SnSi<sub>7</sub>C<sub>8</sub> [P-4m2] was studied in GFN1-xTB (tight binding) (remark: without LO-TO splitting), where its highest Γ-point phonon frequency equals 795 1/cm.
Sn<sub>5</sub>SSe<sub>2</sub>Te<sub>2</sub> [R3m] (with the lattice vectors of Pb<sub>5</sub>SSe<sub>2</sub>Te<sub>2</sub>) was studied in PET-OMat-S (machine-learned potential) (remark: without LO-TO splitting), where its highest Γ-point phonon frequency equals 184 1/cm.
Pb<sub>4</sub>MgS<sub>5</sub> [R-3m] (under 0.5 GPa) was studied in DFT (PBEsol) (remark: without LO-TO splitting), where its highest Γ-point phonon frequency equals 278 1/cm.
HfGa<sub>7</sub> [Fm-3m] was studied in DFT (PBEsol) (remark: without LO-TO splitting), where its highest Γ-point phonon frequency equals 196 1/cm.
Within r2SCAN meta-GGA, CaBi<sub>2</sub>O<sub>6</sub> [P-31m] (remark: without LO-TO splitting) is found to have a highest Γ-point phonon frequency of 578 1/cm.
CdGePAs [I2<sub>1</sub>2<sub>1</sub>2<sub>1</sub>] was studied in DFT (PBEsol) (remark: without LO-TO splitting), where its highest Γ-point phonon frequency equals 352 1/cm.
WFe3Si2 [P4/mmm] (+1.5% uniaxial strain along [100]) was studied in SevenNet-0 (machine-learned potential) (remark: without LO-TO splitting), where its highest Γ-point phonon frequency equals 364 1/cm.
Within r2SCAN meta-GGA, LuMoN3 [Cmcm] (remark: without LO-TO splitting) is found to have a highest Γ-point phonon frequency of 936 1/cm.